Calculated properties

Compound	Space group	Functional	Calculated electronic band gap [eV]
Na3InSb2	Ibam	r²SCAN+rVV10	0.37